Simulation summary

According to DFT-r2SCAN, orthorhombic V₁₂FeAl₃ (space group #47) has a site moments (Fe) of -1.73 μB.
At the DFT-r2SCAN level, orthorhombic Pt₃AuO₆ (space group #65) shows a site moments (Au) of 0.39 μB.